gas-phase dissociative ionization e⁻ + Se(NH2)(OtBu) → Se(NH2)⁺ + OtBu + 2 e⁻; r²SCAN-D4//ωB97X-D3(BJ) (remark: not checked against measurements); thermochemical threshold energy at 0 K: 10.72 eV